Computed values

Crystal  Space group  Theory  Result
NiRh₂O₆  P-31m  r²SCAN+U  formation enthalpy -0.9 eV per atom
Rb₂ZrAs₂  Ibam  r²SCAN+rVV10  average electron effective mass 1.80 m_0